ωB97M-V//ωB97X-D3(BJ) run on gaseous IrO(OH)⁻, doublet, anion of: hydroxooxoiridium finished: change in electronic energy from doublet to quartet = 0.51 eV
ωB97M-V//ωB97X-D3(BJ) run on gaseous ReOBr⁻, doublet, anion of: bromooxorhenium finished: change in electronic energy from doublet to quartet = 0.16 eV
PBE0-D3(BJ)//ωB97X-D3(BJ) run on gaseous Ir(OAc)⁻, doublet, rearranged, anion of: (acetato)iridium (remark: a ground state's spin is unsure) finished: change in electronic energy from doublet to quartet = 0.02 eV
PBE0-D3(BJ)//ωB97X-D3(BJ) run on gaseous Mo(C6H6)(CO)⁺, doublet, cation of: (benzene)(carbonyl)molybdenum finished: change in electronic energy from doublet to quartet = 0.47 eV